First-principles data

Q: What does r2SCAN meta-GGA give for Rb2BeF4 in Pnma, orthorhombic?
A: The incompressibility is 32 GPa.

Q: What does r2SCAN meta-GGA give for CaAgSb in P-62m?
A: The Fermi-level DOS projected onto Ca 3d orbitals (per eV per Ca atom) is 0.002, the Fermi-level DOS projected onto Ag 4d orbitals (per eV per Ag atom) is 0.001, the Fermi-level DOS projected onto Sb 5s orbitals (per eV per Sb atom) is 0.00 and the Fermi-level DOS projected onto Sb 5p orbitals (per eV per Sb atom) is 0.005.